Task: estimate the DFT-r2SCAN result for CrFe2SnC in C2/m.
Answer: states at the Fermi level per eV per atom of its element (Cr 3d) 0.65, states at the Fermi level per eV per atom of its element (Fe 3d) 0.54, states at the Fermi level per eV per atom of its element (Sn 5s) 0.017, states at the Fermi level per eV per atom of its element (Sn 5p) 0.17 and states at the Fermi level per eV per atom of its element (C 2p) 0.078

Q: What does DFT-r2SCAN give for rhombohedral Mn3Co3Si2 in R3m?
A: The states at the Fermi level per eV per atom of its element (Mn 3d) is 0.48, the states at the Fermi level per eV per atom of its element (Co 3d) is 0.18 and the states at the Fermi level per eV per atom of its element (Si 3p) is 0.17.